## Zn3CdAs4O14 [P1]
r²SCAN results
remark: doubtful: the cell and its end members may not have kept one structure
mixing energy relative to Zn2As2O7 and Cd2As2O7 in the P-1 structure: 3.144 meV per atom

## ordered Zn0.5Cd1.5As2O7 [P1, no. 1]
PBEsol results
remark: doubtful: the cell and its end members may not have kept one structure
mixing energy relative to Zn2As2O7 and Cd2As2O7 in the P-1 structure: 0.239 meV per atom